Computed values

Crystal	Symmetry	Case	Theory	Remark	Result
ordered Cd$_{0.4}$Zn$_{0.6}$S	Cm	-	DFT (PBEsol)	-	cell length a 6.761 Å; b-axis length 3.909 Å; cell length c 16.33 Å; calculated density 4.516 g/cm³; average nearest-neighbour interatomic distance 2.358 Å; Cd–neighbour distance averaged over the 4 closest atoms 2.486 Å
La12Ag12BiSb11	P31m	-	DFT (PBEsol)	-	calculated occupied-unoccupied gap 0.000 eV
γ-InSe	R3m	Ta substituting for Se (site 2 of 2), 1 in 14	r2SCAN+D3(BJ)	-	M$_{tot}$ per cell 1 μB; largest local spin magnetic moment μ$_{spin}$ 0.504 μB
In4S3Se3	C2	(100) surface, 9.8 Å film	DFT (r2SCAN)	-	calculated minimum direct band gap 1.214 eV
ordered PtS$_{0.5}$Se$_{1.5}$	-	neutral selenium vacancy defect (site 2 of 6) in a sheet, cell size N$_{atoms}$ = 36	HSEsol	-	calculated largest spacing between adjacent energy levels near the Fermi level 0.890 eV; calculated occupied-unoccupied gap 0.890 eV
WMoS4	Cmm2	sheet, 2 layers	DFT-LDA	-	electron affinity χ 4.4 eV
MgSn$_{2}$	C2/m	-	MS0	-	calculated VBM–CBM gap 0.0 eV
Hf$_{3}$P	Cmcm	(010) surface, 5.1 Å thick	DFT (PBEsol)	-	work function φ 4.1 eV
Ni10As2TeSe3	Amm2	-	SevenNet-l3i5 (machine-learned potential)	doubtful: it includes the strain energy of another functional's geometry	energy of mixing ΔE$_{mix}$ (reference states: Ni$_{5}$AsTe$_{2}$ and Ni$_{5}$AsSe$_{2}$, both in space group I4/mmm) -1.492 meV per atom
ordered Ba$_{0.75}$Ca$_{0.25}$Te	P2/c	neutral barium self-interstitial, cell size N$_{atoms}$ = 32	DFT (r2SCAN)	-	calculated largest spacing between adjacent energy levels near the Fermi level 1.797 eV; calculated occupied-unoccupied gap 0.000 eV
Ti$_{2}$TaNbC$_{3}$	R3m	-	DFT (PBEsol)	-	calculated VBM–CBM gap 0.0 eV
Ga3Al4P4As3	R3m	-	hybrid DFT (HSE06)	-	calculated largest spacing between adjacent energy levels near the Fermi level 1.922 eV; calculated occupied-unoccupied gap 1.922 eV